DFT results

PBEsol gives TiBiS2 (space group P-6m2, no. 187) (under +5.4% shear between [11-20] and [0001]) a D(E) averaged from about 0.2 eV below to about 0.2 eV above EF of 0.663 states/eV per atom, a ⟨vF⟩ of 4.279 10⁵ m/s, a spin polarization P close to the Fermi level of -3.44 %, a maximum atom-resolved spin moment of 0.249 Bohr magnetons, a strain energy of 1.187 meV/atom and a shearing stress of 0.365 GPa. PBEsol gives Ti2AlN (space group P63/mmc) (+1% biaxial strain in the (0001) plane) a D(E) averaged from about 0.2 eV below to about 0.2 eV above EF of 0.468 states/eV per atom, a strain energy of 2.606 meV/atom and an average in-plane stress (tensile positive) of 3.325 GPa.